Formula & System & Method & Remark & Result \\
\hline
calcium-doped Hf0.5Zr0.5O2, monoclinic P21/c polymorph, 3.12% cation-site substitution, 1.56% of O sites vacant as compensation & epitaxially strained to the (001) plane of the polar phase at +3% biaxial strain, in its own lowest-energy orientation, single Zr16Hf15CaO63 SQS & r2SCAN+rVV10 & not checked against measurements & mean static dielectric constant at fixed strain 18.7; clamped static ε_⊥ with the long axis and the twofold axis in-plane 20.5; mean electronic dielectric constant 4.65; lowest eigenvalue of the clamped static dielectric tensor 16.0; middle eigenvalue of the static dielectric tensor at fixed strain 19.7; largest eigenvalue of the static dielectric tensor at fixed strain 20.6 \\
P21/c ZrO2 with 6.25% of the cations replaced by Si & epitaxially strained to the (111) plane of the polar phase at -2% biaxial strain, in its own lowest-energy orientation, single Zr30Si2O64 SQS & PBEsol & not checked against measurements; the monoclinic phase is strongly distorted & mean static dielectric constant at fixed strain 23.4; ε_r,⊥ (static, clamped), long axis ~55° and twofold axis ~55° to the film's normal, normal within its acute angle 20.8; mean electronic dielectric constant 5.21; lowest eigenvalue of the clamped static dielectric tensor 17.6; middle eigenvalue of the static dielectric tensor at fixed strain 22.6; largest eigenvalue of the static dielectric tensor at fixed strain 30.0 \\
monoclinic (P21/c) HfO2 & clamped to the polar phase's (111) plane at +1% biaxial strain, in its own lowest orientation & r2SCAN & not checked against measurements & mean static dielectric constant at fixed strain 18.6; strain-clamped static relative permittivity normal to the film, long axis at about 55° and twofold axis at about 55° to the normal, which lies in the obtuse angle 20.0; mean electronic dielectric constant 4.71; lowest eigenvalue of the clamped static dielectric tensor 15.7; middle eigenvalue of the static dielectric tensor at fixed strain 19.5; largest eigenvalue of the static dielectric tensor at fixed strain 20.5 \\
N-doped tetragonal (P42/nmc) ZrO2 with N on 3.12% of anion sites and charge-compensating O vacancies on 1.56% of O sites & constrained to polar-phase (111) (ε_biaxial = +2%), own most stable orientation, Zr32O61N2 per cell & r2SCAN+rVV10 & this method missed its lab check; the tetragonal cell is distorted, and is tetragonal only on average; functionals disagree widely & mean static dielectric constant at fixed strain 69.8; zero-frequency out-of-plane permittivity, strain-clamped, with the fourfold axis roughly 55° from the film normal 30.0; lowest eigenvalue of the clamped static dielectric tensor 19.6; middle eigenvalue of the static dielectric tensor at fixed strain 37.2; largest eigenvalue of the static dielectric tensor at fixed strain 152.6 \\
Sc/P co-substituted HfO2 (monoclinic, P21/c) with cation fractions of 9.38% and 9.38%, respectively & zero stress, one Hf26Sc3P3O64 special quasirandom structure (SQS) & HSE06 & - & mean static dielectric constant at fixed strain 16.7; lowest eigenvalue of the clamped static dielectric tensor 14.9; middle eigenvalue of the static dielectric tensor at fixed strain 15.8; largest eigenvalue of the static dielectric tensor at fixed strain 19.5 \\
Al,Ce-codoped m-ZrO2 (P21/c), 6.25% Al and 3.12% Ce per cation site, compensating V_O on 1.56% of O sites & zero stress, one Zr29Al2CeO63 special quasirandom structure (SQS) & HSE06 & - & mean static dielectric constant at fixed strain 20.0; lowest eigenvalue of the clamped static dielectric tensor 17.4; middle eigenvalue of the static dielectric tensor at fixed strain 21.2; largest eigenvalue of the static dielectric tensor at fixed strain 21.4 \\
TiO2/HfO2 superlattice (rutile phase, (001) stacking) & alternating 2 and 1 cation planes, relaxed to zero stress, space group P42/mnm, ideal rutile axes with a ≤ b, single-domain response at constant strain and 0 K & LDA & the same calculation in r2SCAN+rVV10 missed its lab check; the rutile cell can't hold a distortion that may lower it; functionals give different space groups; undoped rutile TiO2 comes out much too soft & ⟨ε_s⟩ 106; static dielectric constant perpendicular to the layers 90.4; static relative permittivity along the a axis 114; static dielectric constant along b 114; total (ionic + electronic) dielectric constant in the c direction 90.4 \\
Y-doped tetragonal (P42/nmc) ZrO2 with Y on 6.25% of cation sites and compensating vacancies on 1.56% of O sites & zero stress, one Zr30Y2O63 special quasirandom structure (SQS) & LDA & the same calculation in r2SCAN+rVV10 missed its lab check & mean static dielectric constant at fixed strain 35.7; lowest eigenvalue of the clamped static dielectric tensor 23.5; middle eigenvalue of the static dielectric tensor at fixed strain 40.2; largest eigenvalue of the static dielectric tensor at fixed strain 43.4 \\
aluminum-doped Hf0.5Zr0.5O2, monoclinic P21/c polymorph, 6.25% cation-site substitution, 1.56% of O sites vacant as compensation & epitaxially strained to the (111) plane of the polar phase at -1% biaxial strain, in its own lowest-energy orientation, single Hf15Zr15Al2O63 SQS & r2SCAN+rVV10 & not checked against measurements; the monoclinic phase is strongly distorted & mean static dielectric constant at fixed strain 26.9; ε_r,⊥ (static, clamped), long axis ~55° and twofold axis ~55° to the film's normal, normal within its acute angle 29.2; mean electronic dielectric constant 4.64; lowest eigenvalue of the clamped static dielectric tensor 17.0; middle eigenvalue of the static dielectric tensor at fixed strain 25.5; largest eigenvalue of the static dielectric tensor at fixed strain 38.4 \\
Y-doped polar orthorhombic ZrO2 (Pca2₁) with Y on 6.25% of cation sites, compensating vacancies on 1.56% of O sites, and the dopants filling adjacent cation planes normal to b in turn & fully relaxed Zr30Y2O63 supercell & r2SCAN & - & mean static dielectric constant at fixed strain 26.6; mean electronic dielectric constant 4.94; κ along the long axis a (static, fixed strain) 21.8; static dielectric constant along b at fixed strain 27.7; static dielectric constant along the polar c axis at fixed strain 30.4 \\
monoclinic (P21/c) ZrO2 with Y on 9.38% of the cation sites and V on 9.38% of the cation sites & stress-free, one quasi-random Zr26Y3V3O64 cell & PBEsol & - & mean static dielectric constant at fixed strain 23.8; lowest eigenvalue of the clamped static dielectric tensor 18.9; middle eigenvalue of the static dielectric tensor at fixed strain 25.0; largest eigenvalue of the static dielectric tensor at fixed strain 27.5 \\
strontium-doped ZrO2, monoclinic P21/c polymorph, 3.12% cation-site substitution, 1.56% of O sites vacant as compensation & epitaxially strained to the (111) plane of the polar phase at +1% biaxial strain, in its own lowest-energy orientation, single Zr31SrO63 SQS & r2SCAN & not checked against measurements & mean static dielectric constant at fixed strain 21.8; strain-clamped static relative permittivity normal to the film, long axis at about 55° and twofold axis at about 55° to the normal, which lies in the obtuse angle 23.5; mean electronic dielectric constant 4.96; lowest eigenvalue of the clamped static dielectric tensor 19.2; middle eigenvalue of the static dielectric tensor at fixed strain 22.4; largest eigenvalue of the static dielectric tensor at fixed strain 23.8 \\